{"compound": "InGa3Sb4", "space_group": "No. 160", "system": "neutral Sb-site vacancy (site 8 of 8), cell size N_atoms = 48", "method": "DFT-PBEsol", "average outward breathing displacement of the defect's nearest neighbours [angstrom]": -0.666, "largest displacement magnitude among host-lattice atoms [angstrom]": 1.288}
{"compound": "ZrCu4Zn", "space_group": "F-43m", "system": "neutral Cu vacancy, 24-atom cell, from the pure elements", "method": "DFT (LDA)", "remark": "doubtful: it includes the strain energy of another functional's geometry", "E_f [eV]": 1.44}
{"compound": "OsO2Cl2", "system": "freestanding sheet", "method": "DFT-HSE06", "work function φ [eV]": 7.67}
{"compound": "YHfGe", "space_group": "No. 129", "system": "neutral Y-site vacancy, cell size N_atoms = 24", "method": "DFT-HSE06", "density of states N(E) averaged over approximately EF ± 0.4 eV [states/eV per atom]": 0.591}
{"compound": "NaSnF2Br(010)", "space_group": "No. 11", "system": "8.1 Å thick film", "method": "DFT-PBEsol", "mean nearest-neighbor separation [angstrom]": 2.297, "slab thickness between the outermost nuclei [angstrom]": 6.313, "shortest interatomic distance [angstrom]": 2.083}
{"compound": "ScNi2Ga(110)", "space_group": "No. 225", "system": "10.5 Å thick film", "method": "DFT-r2SCAN", "mean nearest-neighbor separation [angstrom]": 2.519, "slab thickness between the outermost nuclei [angstrom]": 8.780, "shortest interatomic distance [angstrom]": 2.447}
{"compound": "FeTeSe", "space_group": "P2/m", "system": "Br substituting for Se, 1 in 8", "method": "DFT-r2SCAN", "density of states N(E) averaged over approximately EF ± 0.4 eV [states/eV per atom]": 0.285, "degree of spin polarisation around EF [%]": 4.42, "total spin magnetic moment of the cell [μB]": 0.999, "largest single-site spin moment (m_max) [μB]": 0.439}
{"compound": "SrMnSb2", "space_group": "P4/nmm", "method": "SCAN+rVV10", "remark": "not the ground state", "magnetic moment per atom [Bohr magnetons per atom]": 1.03}
{"compound": "HfCl2Br2", "space_group": "No. 13", "system": "Se substituting for Br, 1 out of 12", "method": "PBE0", "remark": "doubtful", "calculated largest spacing between adjacent energy levels near the Fermi level [eV]": 2.407}
{"compound": "Pt7Cu", "space_group": "No. 225", "system": "Fe substituting for Cu, 1 out of 4", "method": "DFT-HSE06", "degree of spin polarisation around EF [%]": -26.45, "largest single-site spin moment (m_max) [μB]": 3.856}
{"compound": "Ga2TeSe", "space_group": "No. 62", "system": "freestanding sheet, 2 ML", "method": "HISS+SOC", "ionisation energy [eV]": 5.81}
{"compound": "Ca2MnO4", "space_group": "No. 64", "system": "neutral O-site vacancy (6-fold site), cell size N_atoms = 28", "method": "TASK", "remark": "not the ground state", "total spin magnetic moment of the cell [μB]": 14, "largest single-site spin moment (m_max) [μB]": 3.668}